DFT results

When ordered Sn0.5Ge0.5As in #122 is calculated with PET-OMat-S (machine-learned potential) (remark: doubtful: it relaxed to a cell whose proportions differ from the given one's by over 8%), the energy of formation is 0.13 eV/atom.
We ran optB88-vdW on CsInW2O8 in P-3m1 (remark: doubtful: it includes the strain energy of another functional's geometry) and found that its energy of formation is -2.27 eV/atom.
When NiAl2 in #225 is calculated with PET-OMat-S (machine-learned potential), the energy of formation is -0.44 eV/atom.
When ZnWS4 in P2/c is calculated with r2SCAN+rVV10+SOC, the energy of formation is -0.54 eV/atom.
We ran DFT-LDA on chalcopyrite zinc germanium phosphide and found that its energy of formation is -0.23 eV/atom. Experimentally, ZnGeP2 (I-42d) has a formation enthalpy of -96.7 kJ/mol.
When BeZnTe2 in #26 is calculated with rev-vdW-DF2 (remark: doubtful: it includes the strain energy of another functional's geometry), the energy of formation is -0.38 eV/atom.
When HfPt2Te6 in #148 is calculated with optB86b-vdW, the energy of formation is -0.40 eV/atom.
We ran MS-PBEl on ZrSiSb2 in #38 (remark: doubtful: it includes the strain energy of another functional's geometry) and found that its energy of formation is -0.40 eV/atom.
We ran PET-MAD-S 1.6 (machine-learned potential) on Pb2CdSn2S5 in R-3m and found that its energy of formation is -0.59 eV/atom.
We ran GGA-PBEsol on Cr3Rh in #221 and found that its energy of formation is 0.15 eV/atom.
When BaSr5O2S4 in Cm is calculated with SevenNet-0 (machine-learned potential), the energy of formation is -2.25 eV/atom.
We ran GGA-PBEsol on NaLiZnSe2 in #156 and found that its energy of formation is -0.98 eV/atom.
We ran DFT-LDA on Sr2PdPtGe6 in #38 (remark: doubtful: it includes the strain energy of another functional's geometry) and found that its energy of formation is -0.67 eV/atom.
We ran PBEsol+D3(BJ) on Ag2Sb2O7 in #12 (remark: doubtful: it includes the strain energy of another functional's geometry) and found that its energy of formation is -0.78 eV/atom.
We ran HSE on CaNiCuSi in P63mc (remark: doubtful: it includes the strain energy of another functional's geometry) and found that its energy of formation is -0.43 eV/atom.
We ran GGA-PBEsol on SrBi2S4 in #63 and found that its energy of formation is -0.92 eV/atom.